1. Ti2Co2NiSi4 (P3m1, No. 156), +1.5% biaxial strain in the (11-20) plane: MACE-MPA-0 (machine-learned potential) E(ε) − E(0) 3.959 meV per atom, ⟨σ∥⟩ (tension positive) 2.934 GPa